When NbSn3S7Se in P3m1 is calculated with r2SCAN, the mean density of states in a window of roughly ±0.4 eV centred on E_F is 0.185 states/eV per atom.
When In substituting for Hg in Cu2HgSnS2Te2 in Fmm2 (1 in 4) is calculated with r²SCAN+SOC, the mean density of states in a window of roughly ±0.4 eV centred on E_F is 0.147 states/eV per atom.
We ran AM05 on the point defect Mg_Ni (site 1 of 2) in SrNi4O8 in R-3m, #166 (x_Mg = 25%) and found that its mean density of states in a window of roughly ±0.4 eV centred on E_F is 0.090 states/eV per atom, its total magnetic moment per cell is 0.000 μB and its highest spin moment of any atom is 0.000 μB.
We ran r²SCAN+SOC on Sr2Pd4Sn3As in P-4m2, #115 and found that its mean density of states in a window of roughly ±0.4 eV centred on E_F is 0.481 states/eV per atom.
We ran r2SCAN on the neutral point defect V_Te (next to 1 Hf and 2 Nb) in a sheet of Hf2NbTe6 (27-atom supercell) and found that its mean density of states in a window of roughly ±0.4 eV centred on E_F is 0.373 states/eV per atom.
We ran r2SCAN on the neutral point defect V_Al in Ti2NiAl in I4/mmm, #139 (32-atom supercell) and found that its mean density of states in a window of roughly ±0.4 eV centred on E_F is 1.014 states/eV per atom.
We ran vdW-DF3-opt2 on O substituting for N in Hf2GeN in P63/mmc (1 in 8) and found that its mean density of states in a window of roughly ±0.4 eV centred on E_F is 0.421 states/eV per atom.
We ran r²SCAN-L on AuIn3SnSb in Pmm2 and found that its mean density of states in a window of roughly ±0.4 eV centred on E_F is 0.507 states/eV per atom.
We ran rev-vdW-DF2 on the point defect Pt_Ag in Ca2AgSi3 in Fmmm, #69 (1/4 substitution) and found that its mean density of states in a window of roughly ±0.4 eV centred on E_F is 0.250 states/eV per atom.
When the neutral point defect V_Zn in TiNbPdZn in P4mm, #99 (32-atom supercell) is calculated with HSE06, the mean density of states in a window of roughly ±0.4 eV centred on E_F is 0.569 states/eV per atom.
We ran LDA on PdAu4Ag5 in P4/mmm and found that its mean density of states in a window of roughly ±0.4 eV centred on E_F is 0.330 states/eV per atom.
When WPtAu in P4/nmm, #129 is calculated with SCAN+rVV10, the mean density of states in a window of roughly ±0.4 eV centred on E_F is 0.415 states/eV per atom.
When the neutral point defect V_Bi in FeBiO4 in I4_1md, #109 (36-atom supercell) is calculated with r2SCAN (remark: doubtful: the cells may be in different spin or electronic states, so their differences needn't come from the stated change), the mean density of states in a window of roughly ±0.4 eV centred on E_F is 0.148 states/eV per atom, the spin polarization P close to the Fermi level is 2.71 %, the total magnetic moment per cell is 20.06 μB and the highest spin moment of any atom is 3.152 μB.
When Ca substituting for Sr in Sr2Ir3CuGa4 in P-4m2 (10% Ca) is calculated with r2SCAN, the mean density of states in a window of roughly ±0.4 eV centred on E_F is 0.428 states/eV per atom.
When the point defect Ta_Ti in Ti2SiAs3 in P-4m2, #115 (1/8 substitution) is calculated with rSCAN, the mean density of states in a window of roughly ±0.4 eV centred on E_F is 0.311 states/eV per atom.
When Cu5Si in P-62m, #189 is calculated with HISS, the mean density of states in a window of roughly ±0.4 eV centred on E_F is 0.237 states/eV per atom.
When Ta4NbPt in Amm2, #38 is calculated with r2SCAN, the mean density of states in a window of roughly ±0.4 eV centred on E_F is 0.765 states/eV per atom.
We ran HSE06 on La2Ti13Se12 in C2/m, #12 (distant pair) and found that its mean density of states in a window of roughly ±0.4 eV centred on E_F is 0.467 states/eV per atom.
When the point defect Ti_Ni in CuAl2-type Ta2Ni (1/8 substitution) is calculated with HSE06, the mean density of states in a window of roughly ±0.4 eV centred on E_F is 0.675 states/eV per atom.
When the point defect Hf_Pb in PbO2 in Pnma, #62 (1/8 substitution) is calculated with HSE06 (remark: doubtful: the average over energy may be far from the value at the Fermi level itself, and can even change the other way), the mean density of states in a window of roughly ±0.4 eV centred on E_F is 0.026 states/eV per atom.
When Ti6VSb2 in P-62m, #189 is calculated with r2SCAN, the mean density of states in a window of roughly ±0.4 eV centred on E_F is 0.958 states/eV per atom.
We ran PBEsol on Y4Ga2SnGe3 in Cm, #8 and found that its mean density of states in a window of roughly ±0.4 eV centred on E_F is 0.488 states/eV per atom, its Hill shear modulus is 41.32 GPa, its isotropic Young's modulus in the Voigt–Reuss–Hill (VRH) scheme is 105.5 GPa, its maximum phonon frequency at Γ (simulation cell) is 223.1 1/cm, its energy of mixing ΔE_mix (reference states: Y2GaGe2 and Y2GaSn2, both in space group Immm) is 18.07 meV per atom and its polycrystalline Poisson's ratio ν (Hill average) is 0.276.
We ran HSE06 on Sc6PAs5 in C2/m, #12 and found that its mean density of states in a window of roughly ±0.4 eV centred on E_F is 0.090 states/eV per atom.
When W3P2N in P-62c is calculated with PBEsol, the mean density of states in a window of roughly ±0.4 eV centred on E_F is 0.495 states/eV per atom.
When the neutral point defect V_Nb (site 2 of 4) in Nb7Mo in P4/mmm, #123 (32-atom supercell) is calculated with r²SCAN+SOC, the mean density of states in a window of roughly ±0.4 eV centred on E_F is 1.196 states/eV per atom.
When MgRu4FeGa2 in P4/mmm, #123 is calculated with N12 (remark: not the ground state), the mean density of states in a window of roughly ±0.4 eV centred on E_F is 0.891 states/eV per atom, the spin polarization P close to the Fermi level is 3.60 % and the highest spin moment of any atom is 2.140 μB.
When the point defect Mg_In in Zr2InC in R-3m, #166 (1/7 substitution) is calculated with HSE06, the mean density of states in a window of roughly ±0.4 eV centred on E_F is 0.290 states/eV per atom.
We ran PBEsol on MgAgZn2Se4 in I-42m, #121 and found that its mean density of states in a window of roughly ±0.4 eV centred on E_F is 0.490 states/eV per atom.
We ran PBEsol+SOC on the point defect Mn_Ti in calcite-type TiBO3 in R-3c, #167 (1/8 substitution) and found that its mean density of states in a window of roughly ±0.4 eV centred on E_F is 0.442 states/eV per atom, its total magnetic moment per cell is 11 μB, its highest spin moment of any atom is 4.420 μB and its largest orbital moment magnitude on any atom is 0.050 μB.
We ran PBEsol+SOC on the point defect Co_Al in Cu2Sb-type MnAlGe (1/8 substitution) and found that its mean density of states in a window of roughly ±0.4 eV centred on E_F is 0.492 states/eV per atom, its total magnetic moment per cell is 18.05 μB, its highest spin moment of any atom is 2.112 μB and its largest orbital moment magnitude on any atom is 0.093 μB.
When TiNb2WAl12 in Cmm2 is calculated with r2SCAN, the mean density of states in a window of roughly ±0.4 eV centred on E_F is 0.188 states/eV per atom.
When GdCuCd in P31m, #157 is calculated with PBEsol, the mean density of states in a window of roughly ±0.4 eV centred on E_F is 0.969 states/eV per atom, the spin polarization P close to the Fermi level is -19.93 % and the highest spin moment of any atom is 7.041 μB.